Calculated properties

Crystal & Case & Theory & Remark & log10 uptake-rate ratio, Cu(111) over ZrO2, at 150 °C (lower bound) & log10 uptake-rate ratio, Cu(111) over ZrO2, at 250 °C (lower bound) & log10 uptake-rate ratio, Cu(111) over ZrO2, at 350 °C (lower bound) & Upper bound on log10 of the uptake-rate ratio, Cu(111) to ZrO2, at 150 °C & Upper bound on log10 of the uptake-rate ratio, Cu(111) to ZrO2, at 250 °C & Upper bound on log10 of the uptake-rate ratio, Cu(111) to ZrO2, at 350 °C \\
\hline
bare Cu(111) versus hydroxylated monoclinic ZrO2(-111), with 4.5 bridging OH per nm² & initial uptake of bis(cyclopentadienyl)dimethylhafnium with no inhibitor, precursor supplied at 10 Pa & transition-state theory on rev-vdW-DF2//r²SCAN+rVV10 (no better than guessing on published processes) & this method missed its lab check on sticking probabilities; first steps on ideal surfaces, not a film's selectivity; the limits are for a further step that takes 1 s or no time; this approach missed its lab check on selectivity; uptake on Cu(111) may be too high & -11.8 & -9.7 & -8.1 & -6.1 & -4.9 & -4.1 \\